Computed values

[harmonic transition-state theory on r2SCAN+rVV10//rev-vdW-DF2] reaction Ru(acac)3* + O* → Ru(CH3C(O)CHC(CH2)O)(acac)2* + OH* on Ru(0001) precovered with 5.0 O per nm², 1.59 nm² cell, acac: acetylacetonate (remark: the same calculation in rev-vdW-DF2 missed its lab check on clean surfaces' barriers; may be too fast, as any rise to the separated fragments isn't counted): log10 of the forward rate constant in s⁻¹ at 200 °C, per site at unit coverages = -1.0, log10 of the forward rate constant in s⁻¹ at 300 °C, per site at unit coverages = 1.4, log10 of the forward rate constant in s⁻¹ at 400 °C, per site at unit coverages = 3.1
[harmonic transition-state theory on optB88-vdW//rev-vdW-DF2] reaction Ir(CH₃)(CO)₃* + H* → Ir(CO)₃* + CH₄* on the Al/Ir-terminated IrAl(110) surface (remark: the same calculation in rev-vdW-DF2 missed its lab check on barriers): log10 of the forward rate constant in s⁻¹ at 200 °C, per site at unit coverages = 2.2, log10 of the forward rate constant in s⁻¹ at 300 °C, per site at unit coverages = 4.1, log10 of the forward rate constant in s⁻¹ at 400 °C, per site at unit coverages = 5.4, common logarithm of the rate constant of the back reaction in s⁻¹ per site, at 300 °C and unit coverages = 0.8
[harmonic transition-state theory on optB88-vdW//rev-vdW-DF2] CCCC* → 2 C2* on the Si-terminated (112) surface of tetragonal MoSi₂ (remark: the same calculation in rev-vdW-DF2 missed its lab check on barriers; the saddle has no imaginary mode on a rigid slab; the surface itself rearranges; the barrier may be too low, as DFT didn't follow the whole path): log10 kf(200 °C) in s⁻¹ = -4.4, log10 kf(300 °C) in s⁻¹ = -1.1, log10 kf(400 °C) in s⁻¹ = 1.2, common logarithm of the rate constant of the back reaction in s⁻¹ per site, at 300 °C and unit coverages = 5.9
[harmonic transition-state theory on r2SCAN+rVV10//rev-vdW-DF2] H loss from CH₂OH* to give CHOH* and H* on the N-terminated (101̄1) facet of epsilon-TaN (remark: the same calculation in rev-vdW-DF2 missed its lab check on barriers): log10 kf(200 °C) in s⁻¹ = 4.6, log10 kf(300 °C) in s⁻¹ = 6.0, log10 kf(400 °C) in s⁻¹ = 7.1, common logarithm of the rate constant of the back reaction in s⁻¹ per site, at 300 °C and unit coverages = 0.3
[harmonic transition-state theory on rev-vdW-DF2] CH₂CHO* → CH₂CO* + H* on Mo(110) (remark: this method missed its lab check on barriers): log10 kf(200 °C) in s⁻¹ = 8.3, log10 kf(300 °C) in s⁻¹ = 9.1, log10 kf(400 °C) in s⁻¹ = 9.8, common logarithm of the rate constant of the back reaction in s⁻¹ per site, at 300 °C and unit coverages = 5.7
[harmonic transition-state theory on optB88-vdW//rev-vdW-DF2] dissociation of adsorbed Al(N(CH₃)₂)Cl into adsorbed AlCl and N(CH₃)₂ on Al-terminated Al₃Ti(110) (remark: the same calculation in rev-vdW-DF2 missed its lab check on barriers): log10 kf(200 °C) in s⁻¹ = 3.3, log10 kf(300 °C) in s⁻¹ = 5.1, log10 kf(400 °C) in s⁻¹ = 6.3, common logarithm of the rate constant of the back reaction in s⁻¹ per site, at 300 °C and unit coverages = 8.6
[harmonic transition-state theory on RPBE//rev-vdW-DF2] Ir(CH₂CHCH₂) + O → Ir(CH₂CHCH) + OH reaction with all species adsorbed on Ir(211): log10 of the forward rate constant in s⁻¹ at 200 °C, per site at unit coverages = -3.1, log10 of the forward rate constant in s⁻¹ at 300 °C, per site at unit coverages = -0.3, log10 of the forward rate constant in s⁻¹ at 400 °C, per site at unit coverages = 1.6, common logarithm of the rate constant of the back reaction in s⁻¹ per site, at 300 °C and unit coverages = 0.5
[harmonic transition-state theory on optB88-vdW//rev-vdW-DF2] the reaction AlH(Cp)* → Al(Cp)* + H* on Al-terminated RuAl(100) (remark: the same calculation in rev-vdW-DF2 missed its lab check on barriers): log10 kf(200 °C) in s⁻¹ = 7.9, log10 kf(300 °C) in s⁻¹ = 8.9, log10 kf(400 °C) in s⁻¹ = 9.6, common logarithm of the rate constant of the back reaction in s⁻¹ per site, at 300 °C and unit coverages = 12.4
[harmonic transition-state theory on RPBE//rev-vdW-DF2] Br transfer from Al(N(CH₃)₂)3Br* to the Al-terminated γ-TiAl(110) surface to give Al(N(CH₃)₂)3* and Br*: log10 kf(200 °C) in s⁻¹ = 6.7, log10 kf(300 °C) in s⁻¹ = 8.0, log10 kf(400 °C) in s⁻¹ = 8.8, common logarithm of the rate constant of the back reaction in s⁻¹ per site, at 300 °C and unit coverages = 4.7
[harmonic transition-state theory on rev-vdW-DF2] the reaction AlH(N(CH3)2)2* → AlH(N(CH3)2)* + N(CH3)2* on Al/Rh-terminated RhAl(110) (remark: this method missed its lab check on barriers): log10 kf(200 °C) in s⁻¹ = 5.0, log10 kf(300 °C) in s⁻¹ = 6.6, log10 kf(400 °C) in s⁻¹ = 7.7, common logarithm of the rate constant of the back reaction in s⁻¹ per site, at 300 °C and unit coverages = 9.7, log₁₀ of the surface reaction probability per collision from the gas phase at 300 °C = 0.0
[harmonic transition-state theory on RPBE//rev-vdW-DF2] the reaction (CH3)3CNH2* → CH3C(CH2)(CH3)NH2* + H* on Rh(111) precovered with 7.9 NH per nm², 1.01 nm² cell (remark: the layer rearranges into a higher form than its reference, and a lower one may exist; may be too fast, as any rise to the separated fragments isn't counted; the reactant is unbound in this method, so this means little): log10 kf(200 °C) in s⁻¹ = -17.9, log10 kf(300 °C) in s⁻¹ = -12.8, log10 kf(400 °C) in s⁻¹ = -9.2
[harmonic transition-state theory on optB88-vdW//rev-vdW-DF2] CHC(a) → CH(a) + C(a), Al₃Sc(111), Al/Sc termination (remark: the same calculation in rev-vdW-DF2 missed its lab check on barriers): log10 kf(200 °C) in s⁻¹ = 2.4, log10 kf(300 °C) in s⁻¹ = 4.3, log10 kf(400 °C) in s⁻¹ = 5.7
[harmonic transition-state theory on rev-vdW-DF2] reaction Al(CH3CH(CH2)CH3)2(CH3)* → Al(CH3CH(CH2)CH3)2* + CH3* on Al-terminated Al3Ta(110) (remark: this method missed its lab check on barriers; a bond is so stretched that an adsorbate may be little more than its pieces): log10 kf(200 °C) in s⁻¹ = 7.8, log10 kf(300 °C) in s⁻¹ = 8.7, log10 kf(400 °C) in s⁻¹ = 9.4
[harmonic transition-state theory on r2SCAN+rVV10//rev-vdW-DF2] CH₂NH₂_ad → CHNH₂_ad + H_ad on IrSi (011) (Si-terminated, axes b < a < c) (remark: the same calculation in rev-vdW-DF2 missed its lab check on barriers): log10 kf(200 °C) in s⁻¹ = 5.7, log10 kf(300 °C) in s⁻¹ = 7.1, log10 kf(400 °C) in s⁻¹ = 8.1, common logarithm of the rate constant of the back reaction in s⁻¹ per site, at 300 °C and unit coverages = 7.7
[harmonic transition-state theory on optB88-vdW//rev-vdW-DF2] the reaction TiH(NH)* → TiH* + NH* on N/Ti-terminated TiN(100) (remark: the same calculation in rev-vdW-DF2 missed its lab check on barriers): log10 kf(200 °C) in s⁻¹ = -13.4, log10 kf(300 °C) in s⁻¹ = -8.8, log10 kf(400 °C) in s⁻¹ = -5.6, common logarithm of the rate constant of the back reaction in s⁻¹ per site, at 300 °C and unit coverages = 11.1
[harmonic transition-state theory on optB88-vdW//rev-vdW-DF2] the reaction Si3H8* → SiH3SiHSiH3* + H* on Si-terminated C54-TiSi2(111) precovered with 8.8 Si per nm², 1.36 nm² cell (remark: the same calculation in rev-vdW-DF2 missed its lab check on clean surfaces' barriers): log10 kf(200 °C) in s⁻¹ = 3.5, log10 kf(300 °C) in s⁻¹ = 5.0, log10 kf(400 °C) in s⁻¹ = 6.1, common logarithm of the rate constant of the back reaction in s⁻¹ per site, at 300 °C and unit coverages = 0.0, log₁₀ of the surface reaction probability per collision from the gas phase at 300 °C = -6.5
[harmonic transition-state theory on RPBE//rev-vdW-DF2] dissociation of adsorbed SiBrI into SiBr* and I* on Si-terminated Mo₃Si(110): log10 kf(200 °C) in s⁻¹ = 11.1, log10 kf(300 °C) in s⁻¹ = 11.4, log10 kf(400 °C) in s⁻¹ = 11.6, common logarithm of the rate constant of the back reaction in s⁻¹ per site, at 300 °C and unit coverages = 9.5
[harmonic transition-state theory on optB88-vdW//rev-vdW-DF2] surface reaction SiCl₂OC(CH₃)(CHC(CH₃)(O))(ads) → SiClOC(CH₃)(CHC(CH₃)(O))(ads) + Cl(ads) on MnP-type RhSi(011) with Si termination (lattice parameters b < a < c) (remark: the same calculation in rev-vdW-DF2 missed its lab check on barriers): log10 kf(200 °C) in s⁻¹ = 10.9, log10 kf(300 °C) in s⁻¹ = 11.3, log10 kf(400 °C) in s⁻¹ = 11.5, common logarithm of the rate constant of the back reaction in s⁻¹ per site, at 300 °C and unit coverages = 5.5
[harmonic transition-state theory on r2SCAN+rVV10//rev-vdW-DF2] decomposition of adsorbed Co(CH₂CCH₂)(CO)₂ to adsorbed Co(CO)₂ and adsorbed CH₂CCH₂ on the Co(0001) surface (remark: the same calculation in rev-vdW-DF2 missed its lab check on barriers; its magnetic state may differ from rev-vdW-DF2's): log10 kf(200 °C) in s⁻¹ = 9.4, log10 kf(300 °C) in s⁻¹ = 10.1, log10 kf(400 °C) in s⁻¹ = 10.5
[harmonic transition-state theory on optB88-vdW//rev-vdW-DF2] reaction Ni(dmap)* + H* → Ni* + Hdmap* on Al/Ni-terminated NiAl(110), Hdmap: 1-dimethylamino-2-propanol, dmap: 1-dimethylamino-2-propoxide (remark: the same calculation in rev-vdW-DF2 missed its lab check on barriers): log10 of the forward rate constant in s⁻¹ at 200 °C, per site at unit coverages = -4.5, log10 of the forward rate constant in s⁻¹ at 300 °C, per site at unit coverages = -1.4, log10 of the forward rate constant in s⁻¹ at 400 °C, per site at unit coverages = 0.7, common logarithm of the rate constant of the back reaction in s⁻¹ per site, at 300 °C and unit coverages = 9.4
[harmonic transition-state theory on rev-vdW-DF2] CH₃CH₂CH₂CH* → CH₃CH₂CH₂C* + H* step on ruthenium/silicon-terminated CsCl-type RuSi(110) (remark: this method missed its lab check on barriers): log10 kf(200 °C) in s⁻¹ = 12.0, log10 kf(300 °C) in s⁻¹ = 12.3, log10 kf(400 °C) in s⁻¹ = 12.4, common logarithm of the rate constant of the back reaction in s⁻¹ per site, at 300 °C and unit coverages = 9.9
[harmonic transition-state theory on RPBE//rev-vdW-DF2] Si₃H₈* → SiH₃SiH₂* + SiH₃* step on the Si-terminated ZrSi₂(021) slab (bulk axes ordered c < a < b) (remark: a pose with a barely broken bond is lower; the saddle is mainly another motion than the bond's breaking; the reactant is unbound in this method, so this means little): log10 kf(200 °C) in s⁻¹ = 10.0, log10 kf(300 °C) in s⁻¹ = 10.3, log10 kf(400 °C) in s⁻¹ = 10.5
[harmonic transition-state theory on RPBE//rev-vdW-DF2] MoO(NH₃)Cl₄* → MoO(HCl)(NH₂)Cl₃* on the Mo/N-terminated β-Mo₂N(001) surface: log10 kf(200 °C) in s⁻¹ = -11.6, log10 kf(300 °C) in s⁻¹ = -7.6, log10 kf(400 °C) in s⁻¹ = -4.7
[harmonic transition-state theory on optB88-vdW//rev-vdW-DF2] decomposition of surface-bound Nb(CH₃) to Nb* and CH₃* on Si-terminated NbSi₂ (101̄2) (remark: the same calculation in rev-vdW-DF2 missed its lab check on barriers; the saddle has no imaginary mode on a rigid slab; an earlier saddle may be higher; the saddle is mainly another motion than the bond's breaking): log10 kf(200 °C) in s⁻¹ = 5.7, log10 kf(300 °C) in s⁻¹ = 6.8, log10 kf(400 °C) in s⁻¹ = 7.5